Simulation summary

rhombohedral NiRhF6 (nickel rhodium fluoride) in R-3, #148, (0001) plane strained biaxially by +2.4% / PBEsol / density of states N(E) averaged over approximately E_F ± 0.2 eV 0.743 states/eV per atom / spin polarisation of the electronic states near the Fermi level -67.18 % / highest spin moment of any atom 1.743 Bohr magnetons / strain energy 1.946 meV/atom / half-trace of the in-plane stress tensor (compression negative) 1.123 GPa
tetragonal intermetallic CaAgAl6 in P4/mmm, #123 / PET-OMat-S (machine-learned potential) / G_VRH 23.85 GPa / VRH Young's modulus 63.53 GPa / elastic stiffness c11 88.34 GPa / elastic stiffness c12 35.97 GPa / elastic stiffness c13 58.23 GPa / elastic stiffness c33 97.45 GPa
SnPAsO6 in P312, on the lattice of SnVAsO6 / r2SCAN (remark: without LO-TO splitting) / top zone-centre optical mode 843 1/cm
trigonal intermetallic Fe2Co3Sn in P-3m1, #164, keeping the Fe2Co3Ge lattice / PBEsol / net magnetic moment μ 1.57 μ_B/atom
ZrSnS2Te2 in P3m1, +1.5% uniaxial strain along [11-20] / r²SCAN+D3(BJ) / lowest Γ-point phonon frequency excluding acoustic modes (imaginary reported as negative) 21.49 1/cm
triclinic ordered TaAs0.5P1.5 in P1, #1 / PBEsol / polycrystalline transverse sound velocity 3.559 km/s / Debye temperature Θ_D from the average sound velocity 464.0 K
IBrCl2 in Cm / r²SCAN+D3(BJ) / mean atomic volume 33.7 A^3/atom
hexagonal AgGeSb in P63mc, #186 / MACE-MPA-0 (machine-learned potential) / mean atomic volume 24.4 A^3/atom